Simulation summary

gas-phase reaction Nb(NtBu)Cl3 → Nb(NtBu)Cl2 + Cl
functional: PBE0-D3(BJ)
d(Nb-Cl) to the leaving ligand in the reactant: 2.295 angstrom
total Wiberg-Mayer bond order to the leaving ligand: 0.92
compliance-based force constant of the bond that breaks: 246 N/m
sum of Bader atomic charges over the leaving ligand in the reactant: -0.58 e
electronic dissociation energy to frozen fragments: 470 kJ/mol